First-principles data

layered hexagonal (held flat) ZnO with uncompensated vacancies on 4.17% of the O sites, no applied stress or strain, modeled with a Zn48O46 cell
functional: HSE06 on r²SCAN+rVV10 geometries
remark: not checked against measurements
E_VBM − E_VBM(wurtzite), aligned at the anions: 0.53 eV
lowest unoccupied level relative to that of the wurtzite phase, aligned at the anions: 0.13 eV

planar-constrained hexagonal h-GaN with 4.17% of the cations replaced by Ca and 4.17% by Hf, fully relaxed Ga44Ca2Hf2N48 supercell, one special quasi-random structure
functional: HSE06 on r²SCAN+rVV10 geometries
remark: not checked against measurements
E_VBM − E_VBM(wurtzite), aligned at the anions: 0.54 eV
lowest unoccupied level relative to that of the wurtzite phase, aligned at the anions: -0.02 eV

layered hexagonal (held flat) AlN with Zn on 4.17% of the cation sites and Zr on 4.17% of the cation sites, stress-free, one quasi-random Al44Zn2Zr2N48 cell
functional: HSE06 on r²SCAN+rVV10 geometries
remark: not checked against measurements
E_VBM − E_VBM(wurtzite), aligned at the anions: 0.88 eV
lowest unoccupied level relative to that of the wurtzite phase, aligned at the anions: -0.01 eV

rocksalt-structured GaN with 8.33% of its cation sites taken by Zn and 4.17% by Nb, fully relaxed Ga42Zn4Nb2N48 supercell, one special quasi-random structure
functional: HSE06 on r²SCAN+rVV10 geometries
remark: not checked against measurements
E_VBM − E_VBM(wurtzite), aligned at the anions: 0.15 eV
lowest unoccupied level relative to that of the wurtzite phase, aligned at the anions: -0.84 eV